- a-InGaZnO4 (low density, 5.24 g/cc), Ga atom (bonded to 4 O at 1.83 to 1.89 Å) (the higher in coupling of 2 such), quenched sample no. 4, free of defects: r2SCAN with semicore states (remark: such values missed their lab check; a learned potential made the glass) quadrupole coupling C_Q of ⁷¹Ga 16.6 MHz